Compound  Symmetry  Case  Theory  Remark  Result  observed
monoclinic AlPd8Fe2  No. 12  (001) surface, slab thickness = 11.6 Å  GGA-PBEsol  -  mean density of states in a window of roughly ±0.2 eV centred on EF 0.771 states/eV per atom; spin polarization near the Fermi level -43.31 %; highest spin moment of any atom 3.331 μ_B  -
monoclinic Nb4Se3S5  No. 8  -  HSE12  -  mean density of states in a window of roughly ±0.4 eV centred on EF 0.396 states/eV per atom  -
rhombohedral InAuPdLa  No. 160  -  SOGGA  -  mean density of states in a window of roughly ±0.4 eV centred on EF 0.570 states/eV per atom  -
hexagonal Ag2Mg3Sr  No. 191  N_i^{0}, simulation box of 36 atoms  MS-B86bl  -  mean density of states in a window of roughly ±0.4 eV centred on EF 0.463 states/eV per atom  -
trigonal Sn2InPd2Au  No. 164  (10-10) surface, slab thickness = 15.9 Å  HSE  -  mean density of states in a window of roughly ±0.2 eV centred on EF 0.390 states/eV per atom  -
rhombohedral GaZnAsS  No. 160  (11-20) surface, slab thickness = 5.9 Å  PET-OMAD-S (machine-learned potential)  -  surface formation energy 0.59 J/m2  -
Sn2SiGeS4Se4  P1  -  HSE06+D3  -  effective mass of electrons 0.49 m_0  -
tetragonal IrLaCaSr2  No. 123  Mn_Ir, 1/6 substitution  vdW-DF-C09  -  mean density of states in a window of roughly ±0.4 eV centred on EF 0.813 states/eV per atom; spin polarization near the Fermi level -7.06 %; net μ_spin per cell 2.886 μ_B; highest spin moment of any atom 3.424 μ_B  -
SrAuAs  P63/mmc  (11-20) surface, 6.7 Å film  LDA  -  work function φ 3.94 eV  -
zinc-blende AlP  No. 216  Cl_P, 1/27 substitution  r²SCAN  -  theoretical maximum bandgap in the neighbourhood of the Fermi energy 1.921 eV; theoretical E_gap (HOMO-LUMO) 0.185 eV  undoped AlP (F-43m): band gap = 2.45 eV (300 K, indirect)
orthorhombic InGa5Sb3Bi3  No. 25  -  GGA-PBEsol  -  theoretical energy band gap 0.00 eV  -
Zn5Cu4Pd  -  film, in (110) orientation,, thickness: approx. 8 Å  WC  doubtful  mean density of states in a window of roughly ±0.2 eV centred on EF 0.409 states/eV per atom  -